Simulation summary

Compound	Symmetry	System	Theory	Surface energy σ [J m⁻²]
KSb4O6I	P6/mmm, No. 191	(11-20) surface plane, same orientation, cut at a different position	r2SCAN+rVV10	1.10